Simulation summary

An S atom (bonded to 2 C) of gaseous dimethyl sulfide (Me2S) (free molecule) was studied in all-electron r²SCAN ΔSCF on r²SCAN+rVV10 geometries, where its S 2p3/2 chemical shift referenced to the sulfur atom bonded to 2 H in the free H₂S molecule equals -1.28 eV. An ordered monolayer of the phosphonic acid C10H6F17O3P (R-PO(OH)2 → RPO3H* + ½ H2, R = 1H,1H,2H,2H-perfluorodecyl) on bare Pt(111) (3.75 molecules per nm², 1 per cell) was studied in rev-vdW-DF2 (remark: this kind of calculation missed its lab check; such tilts were far too large), where its angle between the chain axis and the surface normal equals 30 deg. The etch step Cl(g) → Cl (on the site's own Ge), with none of the surface's bonds parted, though Ge-Ge is stretched to 3.0 Å (the first reaction of Cl• near the Ge-Si dimer bond of (*Ge)2(*SiCl)GeCl) on Si0.5Ge0.5(100)-(2×1), with one Cl on each dimer atom (at a site where one Ge atom starts bonded to Cl at 2.16, Ge at 2.44, Ge at 2.45, Si at 2.47 Å, 1.22 nm² cell) was studied in r²SCAN+rVV10 (remark: its electronic state is in doubt; one random arrangement of the alloy; the etchant has already bound at the start; the saddle may be that of another motion), where its zero-point energy correction to the activation barrier, measured from the initial state of the path equals -0.02 eV. Within LAK on r²SCAN geometries, a Zn atom (neighbours O at 1.99, 1.99, 2.01 and 2.48 Å; H at 1.71 Å; nearest metal Ga at 2.82 Å; 1.71 Å from the defect) at interstitial H (charge -1; as H on metal; nearest metals Zn at 1.7 Å, Ga at 1.7 Å, Zn at 2.5 Å, Ga at 2.9 Å and Ga at 3.1 Å) in Ga-Zn-O in the amorphous phase (Ga:Zn at. ratio 5:1) (remark: such values missed their lab check; a learned potential made the glass; usually not the lowest form at this charge) is found to have a ⁶⁷Zn NQCC (C_Q) of 19.6 MHz and a quadrupolar asymmetry of 0.53. the reaction Al(CH3CH(CH2)CH3)* + H* → Al* + CH3CH(CH3)CH3* on Al/Cu-terminated η2-CuAl(001) (axes b < c < a) was studied in harmonic transition-state theory on r²SCAN+rVV10//rev-vdW-DF2 (remark: the same calculation in rev-vdW-DF2 missed its lab check on barriers), where its log10(k_rev/s⁻¹) at 300 °C, per site at unit coverages equals 0.4. Within transition-state theory on r²SCAN+rVV10, the etch step (*O)3SiF + H2O(g) → (*O)2SiF(OH) + *OH (H2O breaking the Si-O back bond; biaxially strained by -2%) on α-cristobalite SiO₂(101) at a single-silanol coverage of 4.9 groups/nm² (cell area 1.57 nm²) (remark: this method missed its lab check on barriers; a higher saddle may lie on the way) is found to have a log10 reaction rate (s⁻¹ per free site, from gas, 1 Torr, 250 °C) of -8.3, a log10 reaction rate (s⁻¹ per free site, from gas, 1 Torr, 600 °C) of -4.2, a log10 of the forward rate constant (s⁻¹) at 25 °C, starting from the adsorbed reactant of -16.6, a log10 of the forward rate constant (s⁻¹) at 250 °C, starting from the adsorbed reactant of -4.5 and a log10 of the forward rate constant (s⁻¹) at 600 °C, starting from the adsorbed reactant of 2.0. Within r²SCAN with HSE06 band edges, Ir on Ga's site in zinc-blende GaP (F-43m) (remark: spin-orbit coupling matters here, and is left out; less sure for a partly filled d or f shell; a charge may not be stable) is found to have a (2+/+) double donor level above the valence band of 0.17 eV and a (2+/+) double donor level below the conduction band of 2.09 eV. an O vacancy with 2 N in place of 2 O beside it near the interface of Al2O3 on GaN(0001) (0.8 Å into amorphous Al₂O₃ from interface 1 (Ga face, (0001), of GaN)) was studied in DFT-r2SCAN (remark: one site in one model; the glass itself may hold the carrier; involves a charge at which two N have bonded as N2 or its anion; the defect moves or rebonds away from this site; includes a wider rearrangement of the stack; the same calculation in HSE06 missed its lab check), where its +4/+3 CTL relative to the GaN VBM equals 0.46 eV and its +3/0 CTL relative to the GaN VBM equals 0.55 eV. The removal of one surface atom as SiF4(g) on rearranged a-Si₃N₄ with F and NH, loaded with 3.4 adsorbed HF per nm² (1.16 nm² supercell) was studied in r²SCAN+rVV10 (remark: not checked against measurements; a rebuilt layer, which a real surface needn't reach; an upper bound; one patch of a glass that a learned potential made), where its ΔE_rem (minimum over sites found, any ligands supplied by the surface) equals 3.91 eV. Within DFT-PBEsol, wurtzite AlN co-doped with Ca (8.33% of cation sites) and Ti (8.33% of cation sites) ((0001) film, -1% biaxial strain, Al₄₀Ca₄Ti₄N₄₈ SQS cell, homogeneous polarization switching via the h-BN-like structure) (remark: not checked against measurements) is found to have a ferroelectric switching barrier of 396.2 meV per formula unit, an energy of the switched state referenced to the as-built state, dopants staying on the same sites of 13.4 meV per formula unit and a Ps along c (ΔP/2) of 130.8 μC cm⁻². An O atom (neighbours Ga at 1.90 Å (which has 4 O), In at 2.08 Å (7 O), In at 2.16 Å (6 O), In at 2.39 Å (6 O)) in In-Ga-O in the amorphous phase (In:Ga at. ratio 3:1) (quenched, defect-free, sample ID 8, 1 eV broadening applied, energy calibrant: measured ZnO peak) was studied in r²SCAN with a full core hole (remark: such values missed their lab check; a learned potential made the glass), where its rising-edge energy at 0.25 Mb in the O K-edge absorption spectrum equals 532.46 eV, its O K-edge XAS intensity-weighted average energy (IWAE, 528–548 eV) equals 538.26 eV, its location of the 1st of 2 maxima in the O K-edge absorption cross-section equals 534.3 eV and its absorption peak position E_peak at the O K edge (peak 2 of 2) equals 537.1 eV. Within PBEsol + harmonic transition-state theory on rescaled r²SCAN geometries and vibrations, Oᵢ migration in cubic niobium(IV) carbide (No. 225) (O replacing C at rest, the C atom kicked out, gas reference O₂ at 1 bar, dilute, no compounds formed) (remark: not checked against measurements; the defect's cell may have distorted, which slightly raises its energy; reaching this path from the most stable site may cost more) is found to have a log10 permeability in atoms/(m·s) at 100 °C of -20.6, a log10 permeability in atoms/(m·s) at 400 °C of -3.5 and a log10 permeability in atoms/(m·s) at 800 °C of 4.5. Within DFT-r2SCAN, a pair made of an interstitial Cu atom and Zr on the Hf site (Cuᵢ–Zr_Hf) in monoclinic hafnium dioxide (No. 14) (charge state +1) is found to have a Bader atomic charge at a single O site (distance to defect centre: 1.6 Å) of -1.30 e, a Bader atomic charge at a single O site (distance to defect centre: 1.7 Å) of -1.34 e, a Bader atomic charge at a single O site (distance to defect centre: 1.9 Å) of -1.37 e, a Bader atomic charge at a single O site (distance to defect centre: 2.5 Å) of -1.30 e, an average Bader charge of 2 O atoms 2.9 Å from the defect center of -1.29 e and a Bader atomic charge at a single O site (distance to defect centre: 3.0 Å) of -1.28 e. Within DFT-HSE06, W on Al's site in MgAl2O4 spinel (Fd-3m) is found to have a distance between W and its nearest neighbor O in the +3 charge state of 1.90 Å, an off-center distance of the W dopant, charge state +3 of 0.00 Å, a distance between W and its nearest neighbor O in the +2 charge state of 1.91 Å, an off-center distance of the W dopant, charge state +2 of 0.00 Å, a distance between W and its nearest neighbor O in the +1 charge state of 2.00 Å and an off-center distance of the W dopant, charge state +1 of 0.00 Å. An O atom (bonded to 3 Ga at 1.87 to 1.95 Å) in amorphous Ga₂O₃ (a-Ga₂O₃) (defect-free, melt-quenched sample 7) was studied in HSE06 on r²SCAN geometries (remark: such values missed their lab check; a learned potential made the glass), where its ¹⁷O quadrupolar coupling constant C_Q equals 5.54 MHz. Within ωB97X-D3(BJ), the pre-reactive complex for the protonolysis reaction MoBr₄ + HCOOH → Mo(HCOO)Br₃ + HBr in the gas phase (triplet electronic state) is found to have a Mo–Br distance (bond broken in the reaction) of 2.42 Å, a molybdenum-bromine bond order from Mayer analysis for the bond that the reaction breaks of 0.99, a H–O distance (bond broken in the reaction) of 0.99 Å, a hydrogen-oxygen bond order from Mayer analysis for the bond that the reaction breaks of 0.90, a Mo-O internuclear distance for the bond formed in going from reactants to products of 2.25 Å and a Mayer bond order for the molybdenum–oxygen bond established in the course of the reaction of 0.26. the H₃PO₄-aided Si-N hydrolysis step in aqueous etching of hydrogen-rich nitride or polysilazane (cluster model SiH(NH₂)₂-NHSiH₃) (plus 3 explicit H2O, etchant conc. 1 M, proceeding associatively) was studied in ωB97M-V/SMD//B3LYP-D4 (remark: this method missed its lab check; probably overstates the barrier, as another protonated group would leave first; another of the molecules may react from a side branch more easily; ωB97M-V's Si-N barriers are far below those from measured etch rates), where its maximum Gibbs energy rise from the reactants or any minimum to a later transition state at 25 °C equals 52.1 kJ/mol and its lg(k/s⁻¹) per bond from Eyring theory at 25 °C and c(etchant) = 1 mol/L equals 3.7. Within RPBE//rev-vdW-DF2, Ru(C2H5)Cp(CO)2 adsorbed on Ru(10-15) precovered with 11.8 H per nm² (supercell area of 1.69 nm²) (remark: the same calculation in rev-vdW-DF2 missed its lab check on clean surfaces; it binds differently on the clean surface) is found to have a change in adsorption energy relative to the clean surface (positive = weaker binding) of 1.37 eV. Within r²SCAN+rVV10//rev-vdW-DF2, scission of surface-bound Co(CO)₂(NO) into surface-bound Co(CO)₂ and NO on the Co/Si termination of CoSi₂(110) (remark: the same calculation in rev-vdW-DF2 missed its lab check) is found to have an activation energy (Ea) relative to the adsorbed reactant state of 0.72 eV. Within DFT-r2SCAN, a Ga atom (bonded to 5 O; 3.57 Å from the defect) at an O vacancy (charge +2; the missing O was bonded to 1 In and 2 Ga; nearest metals Ga at 2.5 Å, In at 2.7 Å, In at 3.4 Å, Ga at 3.6 Å and Ga at 3.7 Å) in In-Ga-O in the amorphous phase (In:Ga at. ratio 1:5) (remark: not checked against measurements; a learned potential made the glass; includes a lasting rearrangement of the glass; without the cell's charged background, about 0.2 eV higher per unit of positive charge; with the core hole its sign may differ) is found to have a Ga 1s binding energy shift in the initial-state approximation, relative to the Ga mean in the pristine film of -0.11 eV and an initial-state Ga 1s core-level binding energy shift relative to the same atom in the defect-free structure of -0.35 eV. Within PW6B95-D3(BJ)//ωB97X-D3(BJ), an intermediate of the gas-phase reaction Hf(N(CH3)2)4 + Si(NH2)4 → Hf(N(CH3)2)3(NH2) + Si(NH2)3(N(CH3)2) (singlet, with both the old and the new bonds; second reactant: a molecular model of an amino group; surface modeled: silicon nitride) (remark: not checked against measurements) is found to have a ΔH(298 K) relative to separated reactants of -83.4 kJ/mol. Within DFT-HSE06, As on Si's site next to Sc on Si's site in 4H-SiC (P63mc) (4H polytype, charge +1, spin 1/2, on the hexagonal site of Si and the quasi-cubic site of Si, about Cs symmetry, nucleus: C with 4 Si at 1.90 to 1.94 Å and 1 Sc at 2.89 Å, 3.18 Å from the atom with the most spin) is found to have a ¹³C hyperfine A-tensor eigenvalue closest to zero of 1.13 MHz, a ¹³C hyperfine principal value A2 (intermediate in magnitude) of 1.53 MHz, a principal ¹³C hyperfine coupling constant of largest magnitude of 10.9 MHz and a core polarisation term of the ¹³C isotropic HFCC of -3.37 MHz. Within LDA + Kubo-Greenwood on PBEsol geometries, random substitution of nickel by tungsten in cubic nickel disilicide (No. 225) (c = 2.9/100 per lattice site, or 9% relative to Ni sites only, static ions, directional average) is found to have a residual resistivity ρ0 of 62.7 μΩ-cm and a specific residual resistivity of the defects ρ0/c of 22 μΩ cm per % of sites. A pair made of a N vacancy and B on the Al site (VN–BAl) in wurtzite aluminium nitride (No. 186) (charge 0, spin 1/2, about Cs symmetry, nucleus: B with 3 N at 1.60 to 1.62 Å, part of the defect and with the most spin) was studied in r²SCAN on HSE06 geometries, where its CQ(¹¹B) equals -0.02 MHz and its Voronoi atomic spin population ρ equals 0.533 electrons. Within DFT-HSE06, Au on a lattice site (AuC) in cubic carbon (No. 227) (charge -2, spin 1/2, about Cs symmetry, nucleus: C with 3 C at 1.48 to 1.49 Å and 1 Au at 1.92 Å, with the most spin) is found to have a ¹³C hyperfine A-tensor eigenvalue closest to zero of 19.5 MHz, a ¹³C hyperfine principal value A2 (intermediate in magnitude) of 19.6 MHz, a principal ¹³C hyperfine coupling constant of largest magnitude of 138 MHz and a core polarisation term of the ¹³C isotropic HFCC of -48.7 MHz. Be on Nb's site in NbN (P-6m2) (rich limits set by the pure elements or spontaneous vacancies, ignoring other compounds) was studied in DFT-r2SCAN (remark: not checked against measurements), where its Be impurity formation energy in the Nb-rich limit, referenced to bulk Be equals 3.64 eV and its Be impurity formation energy in the N-rich limit, referenced to bulk Be equals 0.98 eV. Within DD-r²SCAN, a pair made of Mg on the Al site and Mg on the Al site (MgAl–MgAl) in α-aluminium oxide (most stable configuration of each charge state) (remark: the supercell may bias an open shell's anisotropy; not checked against measurements) is found to have a strain derivative of the defect formation energy, dE_f/dε, for biaxial tension in the (001) plane, q = -1, EF at the VBM of -349 meV/%, a strain sensitivity of the defect formation energy under [100] uniaxial tensile stress, signed minimum over orientations (q = -1, Fermi level at VBM) of -136 meV/% and a strain coefficient of the formation energy (tension positive) for uniaxial loading along [100] with free lateral relaxation, most positive over orientations, charge -1, Fermi level at EV of -101 meV/%. the surface Pt vacancy on I4/mmm Pt₂Si(110) with Si termination (most stable termination, unreconstructed) was studied in r²SCAN + transition-state theory with r²SCAN vibrations (remark: this method missed its lab check on pure metals' adatoms; may not be converged with the cell's size), where its log10 of the defect diffusion coefficient in cm²/s at 300 °C perpendicular to [-110] equals -12.6, its log10 of the mass-transfer surface diffusivity δs·Ds in cm^3/s across [-110] at 100 °C, stoichiometric composition equals -32.5, its log10 of the mass-transfer surface diffusivity δs·Ds in cm^3/s across [-110] at 300 °C, stoichiometric composition equals -24.7 and its log10 of the mass-transfer surface diffusivity δs·Ds in cm^3/s across [-110] at 400 °C, stoichiometric composition equals -22.5. Bi on the B site (BiB) in c-boron monoarsenide (N↑ − N↓ equivalent to 1 μB at q = +1 and 0 μB at q = 0) was studied in DFT-r2SCAN, where its configuration-coordinate difference ΔQ between the q = +1 and q = 0 equilibrium geometries equals 3.38 amu^½ Å and its largest atom displacement on changing charge state, +1/0 equals 0.25 Å. Within r²SCAN-D4/SMD//B3LYP-D4, the aqueous oxidation of the Si-H bond of SiH(OH)2-H by H2O2 (3 further explicit waters, etchant at 1 mol/L, one-step oxidation) (remark: this method missed its lab check) is found to have a Gibbs energy change ΔG for forming the prereaction complex from the separated reactants at 25 °C of 14.4 kJ/mol, a Gibbs free energy of the transition state (Si–O and H–O formation, Si–H and O–O cleavage) relative to the separated reactants at 25 °C of 83.7 kJ/mol and a ΔG of the product complex vs. separated reactants (25 °C) of -442.1 kJ/mol. An O atom (of a hydroxyl; neighbours Zn at 1.93 Å (which has 5 O), In at 2.10 Å (6 O); H at 0.973 Å; 0.97 Å from the defect) at interstitial H (charge +1; as a hydroxyl; nearest metals Zn at 2.6 Å, Ga at 2.8 Å, In at 2.8 Å, In at 2.8 Å and Ga at 2.9 Å) in amorphous 2:1:3 indium-gallium-zinc oxide was studied in DFT-r2SCAN (remark: not checked against measurements; a learned potential made the glass; includes a lasting rearrangement of the glass; without the cell's charged background, about 0.2 eV higher per unit of positive charge; with the core hole its sign may differ), where its O 1s binding energy shift in the initial-state approximation, relative to the O mean in the pristine film equals -0.22 eV and its initial-state O 1s core-level binding energy shift relative to the same atom in the defect-free structure equals -0.13 eV. A Ga atom (neighbours O at 1.90, 1.91, 1.94 and 2.12 Å; H at 1.58 Å; nearest metal Zn at 2.90 Å; 1.58 Å from the defect) at an O vacancy with one H 3.5 Å away (charge -1; as H on metal; the missing O was bonded to 1 In and 2 Ga; the metals nearest to the vacant site are In at 1.5 Å, Ga at 1.7 Å, In at 2.6 Å, Ga at 2.9 Å and Ga at 3.2 Å) in amorphous 1:2:1 indium-gallium-zinc oxide was studied in r²SCAN ΔSCF (remark: not checked against measurements; a learned potential made the glass; metals trap two of the electrons, and in HSE06 such forms are almost never as stable as charge +1; without the cell's charged background, about 0.2 eV higher per unit of positive charge), where its ΔBE(Ga 2p) relative to the Ga mean in the defect-free film equals -0.77 eV.